Q: What does SevenNet-0 (machine-learned potential) give for B2Fe2Pt (space group P4/mbm) (remark: doubtful: it relaxed to a cell whose proportions differ from the given one's by over 8%)?
A: The E_f is -0.18 eV atom⁻¹.

Q: What does rVV10 give for CuFeSb (space group P4/nmm)?
A: The E_f is 0.09 eV atom⁻¹.

Q: What does r2SCAN+D3(BJ) give for C10H10Br2CdN6O2 (space group P-1) (remark: doubtful: it includes the strain energy of another functional's geometry)?
A: The E_f is -0.32 eV atom⁻¹.

Q: What does optB88-vdW give for VZrCN (space group R3m)?
A: The E_f is -1.15 eV atom⁻¹.